Computed values

Sm₁₆AsS₁₅ [No. 47] was studied in the free ion's multiplets, where its μ_eff (free f ion, 300 K) equals 1.6 μB.